Compound, Symmetry, Case, Theory, Result
Ni₂MnMg₃, "Fd3̄m, cubic", (331) facet, DFT (r2SCAN), γ_surf 1.39 J m-2
L12 AgCu₃, "Pm3̄m, cubic", (111) facet, DFT (r2SCAN), vacuum work function 4.67 eV